Calculations on a freestanding 0.68-nm-thick (11-20)-oriented thin film of hexagonal ruthenium metal (No. 194) (5 atomic layers, with 5 H atoms/nm² adsorbed in an ordered layer on the top face) with RPBE on rescaled r²SCAN geometries (remark: not checked against measurements) yield an energy of adsorption per hydrogen atom from 1/2 H₂, negative when bound, neglecting zero-point vibrations of -0.37 eV. Calculations on the Tc_Cd defect in zinc-blende cadmium telluride (No. 216) (net spin 4 μB at charge +1 and 5 μB at charge 0) with HISS (remark: the spin is unsure; such barriers missed their lab check, and real ones can be far lower) yield a height of the crossing point above the initial-state minimum in the configuration coordinate diagram, electron capture at q = +1 of 1.23 eV. With HSE06 ΔSCF on r²SCAN+rVV10 geometries, we obtain for an O atom (in C3H11AlNO3; bonded to H and O; accepting an H bond from O) of the adsorbed product of the step O-AlH2(NMe3)* + O3 → O-AlH(NMe3)(OOOH)* (earlier: AlH3(NMe3) binds at O-H and loses H as H2) on OH-terminated α-cristobalite SiO₂(101) bearing 4.9 single Si–OH groups per square nanometer (coverage 0.61 per nm²) (remark: its lab check passed, but had no case like this; the product may have lower forms; less sure, as electrons probably drifted into a level that the hole pulls down) an O 1s BE (vs. E_vac of the adsorbate-free surface, one-point calibration to experiment) of 540.61 eV and a ΔBE(O 1s) vs. the substrate peak of 2.66 eV. Calculations on an In atom (bonded to 6 O; 3.10 Å from the defect) at an O vacancy holding two H (charge +2; as one H on metal and a hydroxyl; the missing O was bonded to 3 In; nearest metals In at 2.1 Å, In at 2.1 Å, In at 2.2 Å, In at 3.0 Å and In at 3.5 Å) in amorphous In-Ga-Zn-O (In:Ga:Zn = 4:1:1) with r²SCAN (remark: such values missed their lab check, which had only other elements; a learned potential made the glass; the structure isn't a minimum in HSE06) yield a ¹¹⁵In nuclear quadrupole coupling constant (C_Q) of 113 MHz and a quadrupole asymmetry parameter η of 0.58. Calculations on a C atom (bonded to 2 H and C, and to Si of the surface) of intact adsorbed C2H4 on bare Si₀.₅Ge₀.₅(100) in the p(2×2) buckled-dimer reconstruction (coverage 0.82 per nm²) with HSE06 ΔSCF on r²SCAN+rVV10 geometries (remark: not checked against measurements; one random arrangement of the alloy) yield a C 1s core-level shift (CLS) from the line of C with bonds to 2 H and to C in gas-phase C₂H₄ of -2.12 eV. Calculations on the (Al_Hf + Ti_Hf) complex in ordered Hf₀.₅Zr₀.₅O₂ (No. 7) (polar orthorhombic phase, Hf and Zr in alternate (001) planes, charge 0, spin 1/2, about C1 symmetry, nucleus: O with 1 Al at 1.87 Å, 1 Zr at 2.25 Å and 1 Ti at 2.71 Å, with the most spin) with HSE06 (remark: a lower, rearranged state exists) yield a ¹⁷O isotropic hyperfine coupling constant of -48.2 MHz, an A_dip(¹⁷O) (A∥ = A_iso + 2A_dip) of -114 MHz, an eQV_zz/h at the ¹⁷O nucleus of -12.0 MHz, a η of 0.45, an atomic spin population (Voronoi partitioning) of 0.736 electrons and a net s-electron spin within the atom's projector augmented-wave sphere of 0.011 electrons. With LAK on r²SCAN geometries, we obtain for an O atom (bonded to 2 Ga and 1 Zn; 2.88 Å from the defect) at interstitial H (charge -1; as H on metal; nearest metals In at 1.8 Å, Zn at 1.9 Å, Ga at 2.3 Å, In at 2.6 Å and In at 3.5 Å) in amorphous In-Ga-Zn oxide (In:Ga:Zn = 2:3:1) (remark: such values missed their lab check; a learned potential made the glass; usually not the lowest form at this charge; includes a lasting rearrangement of the glass) a ¹⁷O NMR quadrupolar coupling parameter C_Q of 5.26 MHz. With r²SCAN, we obtain for an interstitial H atom near the interface of a SiO₂ layer on Si(110) (3.0 Å into the amorphous SiO2 from interface 2, bonded to 1 O at charge +1, bonded to 1 Si at charge -1) (remark: one site in one model; shallow levels aren't counted) an equilibrium charge state for any Fermi level position in the Si gap of 1 e. With HSE06 on r²SCAN geometries, we obtain for a Zn atom (bonded to 4 O; to 5 O without the defect; 3.41 Å from the defect) at an O vacancy (charge +2; the missing O was bonded to 2 Ga and 1 Zn; nearest metals Ga at 1.4 Å, Zn at 2.2 Å, Ga at 2.5 Å, Zn at 2.7 Å and Zn at 2.8 Å) in amorphous In-Ga-Zn-O (In:Ga:Zn = 2:1:3) (remark: such values missed their lab check; a learned potential made the glass; includes a lasting rearrangement of the glass) a C_Q (e²qQ/h) of ⁶⁷Zn of 28.6 MHz. With r²SCAN ΔSCF on r²SCAN+rVV10 geometries, we obtain for a Mo atom (in F5Mo; bonded to 5 F, and to O of the surface) of reacted MoF6 (split into F5Mo (on Hf and O) and F (on Hf)) on fluorinated monoclinic HfO2(001), with 7.6 bridging F per nm² (coverage 0.95 per nm²) (remark: not checked against measurements; one of several forms of this termination; the surface is metastable, as it has a lower form; other products may be lower; less sure for a transition metal in a compound) an initial-state term of ΔEB(Mo 3d5/2) relative to Mo attached to 6 F in MoF₆ gas of -0.51 eV. Calculations on a Pt atom (bonded to 4 C, and to Ta of the surface) of intact adsorbed Pt(MeCp)Me3 on structurally distorted (100)-oriented cubic TaN with a bare surface (coverage 0.65 per nm²) with r²SCAN on r²SCAN+rVV10 geometries (remark: the thin slab distorts; the surface is metastable, as it has a lower form; partly dissociated, with a bond stretched by over 18%) yield a Pt Bader charge (ground state) of 0.18 e, a Bader charge on Pt in the core-hole state, including the charge of the hole of 0.24 e and an increase in the adsorbate's Bader electron population with the core hole (an overestimate of the charge transfer) of 0.62. With transition-state theory with Eckart tunneling on r²SCAN-D4//ωB97X-D3(BJ), we obtain for the oxidative addition RhCl(CO)₂(g) + HF(g) → RhHClF(CO)₂(g) (remark: the same calculation in ωB97M-V missed its lab check on rates; may be far slower at low pressure) a log₁₀ of the rate coefficient in cm³ molecule⁻¹ s⁻¹ at 100 °C in the high-pressure limit of -17.2, a log₁₀ of the rate coefficient in cm³ molecule⁻¹ s⁻¹ at 200 °C in the high-pressure limit of -16.3, a log₁₀ of the rate coefficient in cm³ molecule⁻¹ s⁻¹ at 300 °C in the high-pressure limit of -15.7 and a log₁₀ of the rate coefficient in cm³ molecule⁻¹ s⁻¹ at 400 °C in the high-pressure limit of -15.2.